| Crystal | Space group | System | Functional | Remark | Result |
|---|---|---|---|---|---|
| Co1 Fe2 Pt3 | Cmmm | (010)-oriented surface, 17.0 Å film | r2SCAN | - | density of states N(E) averaged over approximately E_F ± 0.2 eV 0.610 states/eV per atom; electron spin polarization in an energy window around E_F -53.77 %; maximum site-projected spin moment 3.420 Bohr magnetons |
| Zr2TiIr2In3 | Amm2 | (010) surface, 6.4 Å film | HISS | - | density of states N(E) averaged over approximately E_F ± 0.2 eV 0.690 states/eV per atom |
| Al6 Fe1 Si2 | P-62m | - | r2SCAN | - | density of states N(E) averaged over approximately E_F ± 0.2 eV 0.300 states/eV per atom |
| Sc1 Se4 Te1 | C2/m | ultrathin sheet, 1 layer | HSE06+D3(BJ) | - | density of states N(E) averaged over approximately E_F ± 0.2 eV 0.434 states/eV per atom |
| ordered Ta0.125Nb0.875 | I4/mmm | (100)-oriented surface, 11.6 Å film | HSE06 | - | density of states N(E) averaged over approximately E_F ± 0.2 eV 1.109 states/eV per atom |
| Au1 Ba1 Ga2 Mg1 | Imm2 | (100)-oriented surface, 8.9 Å film | r2SCAN | - | density of states N(E) averaged over approximately E_F ± 0.2 eV 0.679 states/eV per atom |
| Ru2Co3 | C2/m | (100) surface, 10.9 Å film | LDA | - | density of states N(E) averaged over approximately E_F ± 0.2 eV 1.755 states/eV per atom; electron spin polarization in an energy window around E_F -11.65 %; maximum site-projected spin moment 1.403 Bohr magnetons |
| IrPd3As8 | R-3 | (0001) surface, 3.5 Å film | HSE06 | - | density of states N(E) averaged over approximately E_F ± 0.2 eV 0.367 states/eV per atom |
| Ag5 Al3 | C2/m | (100)-oriented surface, 9.2 Å film | r2SCAN | - | density of states N(E) averaged over approximately E_F ± 0.2 eV 0.315 states/eV per atom |
| Co3 Rh2 | R-3m | (10-11)-oriented surface, 4.5 Å film | PBEsol | - | density of states N(E) averaged over approximately E_F ± 0.2 eV 1.514 states/eV per atom; electron spin polarization in an energy window around E_F -29.74 %; maximum site-projected spin moment 1.921 Bohr magnetons |
| Fe7 Ni2 | P-3m1 | (0001)-oriented surface, 21.9 Å film | PBEsol | - | density of states N(E) averaged over approximately E_F ± 0.2 eV 1.210 states/eV per atom; electron spin polarization in an energy window around E_F -58.93 %; maximum site-projected spin moment 2.798 Bohr magnetons |
| Hf1 S2 Se2 Ta1 | C2/m | ultrathin sheet, 2 layers | r²SCAN+rVV10+SOC | - | density of states N(E) averaged over approximately E_F ± 0.2 eV 0.393 states/eV per atom |
| ordered MgIn0.75Ga0.25 | P4/mmm | - | PBEsol | - | density of states N(E) averaged over approximately E_F ± 0.2 eV 0.368 states/eV per atom |
| La3PdSn3Ge2 | P-62m | (10-10) surface, 19.8 Å film | r2SCAN | doubtful: the cells may differ in a second way, such as a distortion that only some of them made, so their differences needn't come from the stated change | density of states N(E) averaged over approximately E_F ± 0.2 eV 0.404 states/eV per atom |
| Al2 C1 Ga1 | P6_3/mmc | (10-10)-oriented surface, 13.2 Å film | LDA | - | density of states N(E) averaged over approximately E_F ± 0.2 eV 0.166 states/eV per atom |
| B2 Hf1 | - | (10-11)-cut slab, about 15 Å thick, with Ti for the outermost Hf | PBEsol | - | density of states N(E) averaged over approximately E_F ± 0.2 eV 0.200 states/eV per atom |
| Ge1 Ta2 | I4/mcm | (101)-oriented surface, 8.0 Å film | r2SCAN | - | density of states N(E) averaged over approximately E_F ± 0.2 eV 0.693 states/eV per atom |
| Ni2 Si1 | P-62m | (10-10)-oriented surface, 5.5 Å film | PBEsol | - | density of states N(E) averaged over approximately E_F ± 0.2 eV 0.709 states/eV per atom |
| Co2 Ru1 Ta1 | I4/mmm | (100)-oriented surface, 9.2 Å film | LDA | - | density of states N(E) averaged over approximately E_F ± 0.2 eV 1.280 states/eV per atom |
| Ca3 Sr1 Zn1 | Cm | (010)-oriented surface, 4.1 Å film | AM05 | doubtful | density of states N(E) averaged over approximately E_F ± 0.2 eV 0.744 states/eV per atom |
| Ru1 Ta1 | - | (010)-cut slab, about 10 Å thick, with Cu for the outermost Ru | HSE06 | - | density of states N(E) averaged over approximately E_F ± 0.2 eV 0.513 states/eV per atom |
| Fe2 Mn1 Ni1 | P3m1 | - | HSE12s | - | density of states N(E) averaged over approximately E_F ± 0.2 eV 0.278 states/eV per atom; electron spin polarization in an energy window around E_F -20.62 %; maximum site-projected spin moment 4.058 Bohr magnetons |
| Au1 Cu1 Mg1 Y1 | F-43m | (110)-oriented surface, 4.7 Å film | PBEsol | - | density of states N(E) averaged over approximately E_F ± 0.2 eV 0.955 states/eV per atom |
| Pd2 Pt1 Te6 | R-3 | - | HSE06 | - | density of states N(E) averaged over approximately E_F ± 0.2 eV 0.410 states/eV per atom |
| Al2 Ir3 Mo1 | P4/mmm | (110)-oriented surface, 8.1 Å film | r2SCAN | - | density of states N(E) averaged over approximately E_F ± 0.2 eV 0.626 states/eV per atom |
| La2PdNiCu | P21/m | - | HSE06 | - | density of states N(E) averaged over approximately E_F ± 0.2 eV 0.522 states/eV per atom |
| Ru5Ni3 | P3m1 | (11-20) surface, 6.6 Å film | r2SCAN | - | density of states N(E) averaged over approximately E_F ± 0.2 eV 1.487 states/eV per atom |
| ordered Ba0.5Ca0.5Au | Fm-3m | - | MS0 | - | density of states N(E) averaged over approximately E_F ± 0.2 eV 0.625 states/eV per atom; average electron speed at the Fermi level 6.007 10⁵ m/s |
| RuRh2Pd | P4/mmm | (110) surface, 7.6 Å film | LDA | - | density of states N(E) averaged over approximately E_F ± 0.2 eV 1.336 states/eV per atom |
| C1 N2 V1 W2 | P-6m2 | (11-20)-oriented surface, 5.7 Å film | r2SCAN | - | density of states N(E) averaged over approximately E_F ± 0.2 eV 0.510 states/eV per atom |
| Cu3 In2 Pd4 | C2/m | (001)-oriented surface, 15.9 Å film | OFR2 | - | density of states N(E) averaged over approximately E_F ± 0.2 eV 0.338 states/eV per atom |
| Y5S6 | C2/m | (010) surface, 17.3 Å film | r2SCAN | - | density of states N(E) averaged over approximately E_F ± 0.2 eV 0.388 states/eV per atom |